First-principles data

| Formula | Space group | Functional | Result |
|---|---|---|---|
| ordered Sr0.5Ca0.5Ga0.5Al0.5 | Amm2 | DFT (r2SCAN) | unsigned quadrupole coupling constant (QCC) of Ca 0.291 MHz; highest zero-field quadrupole resonance frequency of the Ca nuclei 0.060 MHz; principal EFG component Vzz at the Ga site -5.15 ×10²¹ V/m²; η of the EFG at Ga 0.19; unsigned quadrupole coupling constant (QCC) of Ga 21.3 MHz; highest zero-field quadrupole resonance frequency of the Ga nuclei 10.7 MHz |
| Tl2AgPuCl6 | P21/c | r2SCAN+U | on-site magnetic moment m_Pu 4.72 Bohr magnetons |
| Ti3NbFe4 | P4/mmm | DFT (r2SCAN) | V/N 13.8 Å³/atom |
| SrIrPtGa2 | P4/nmm | DFT (r2SCAN) | number of 4p electrons per gallium atom in filled states 2.2; occupied Ga 4p band center relative to the Fermi level -3.47 eV |
| YRh3Zn2 | P6/mmm | DFT (r2SCAN) | ε2^inter(3 eV) 10; ε2^inter(5 eV) 5.7 |
| Ni2RuSe4 | P-1 | DFT (r2SCAN) | elastic stiffness constant C45 -2.4 GPa; elastic stiffness constant C46 -9.4 GPa; elastic stiffness constant C56 -2.1 GPa |
| RbMgZnBr5 | C2/c | r2SCAN+rVV10 | Zn–Br nearest-neighbor distance 2.40 Å; Mg–Br nearest-neighbor distance 2.55 Å; Rb–Br nearest-neighbor distance 3.32 Å |
| BaLaPtTe3 | Cmcm | r2SCAN+rVV10 | ΔEf -1.45 eV atom⁻¹ |